{"formula": "a shorted capacitor of polar (Pca21) Hf0.5Zr0.5O2 (001) between Mo(110) electrodes", "case": "8 cation planes thick, ordered alloy, bcc Mo strained to fit the film, single domain, polarization counted from cubic fluorite, with Ge in place of all the outermost cations at its top interface, at the bottom electrode", "xc": "LDA on r2SCAN+rVV10 geometries", "remark": "the same calculation in r2SCAN+rVV10 missed its lab check; an interface reacted; includes any change in the interface's bonding", "ΔφBn on switching P from pointing toward the electrode to pointing away from it [eV]": 0.06}